Computed values

| crystal | symmetry | case | lab value | functional | remark | static dielectric constant ε0 |
|---|---|---|---|---|---|---|
| ZrPtGe | F-43m | - | - | PBEsol | - | 20.8 |
| NaCl-type SrS | - | +4.5% isotropic strain within the (111) plane | unstrained SrS (Fm-3m): static permittivity = 9.4 | PBEsol | - | 13.1 |
| MgGeN2 | R-3m | - | - | PBEsol | - | 21.9 |
| ZnSiN2 | R-3m | - | - | PBEsol | - | 42.3 |
| InScN2 | P-4m2 | - | - | PBEsol | - | 12.3 |
| BeHg3S4 | P-43m | - | - | PBEsol | doubtful | 19.8 |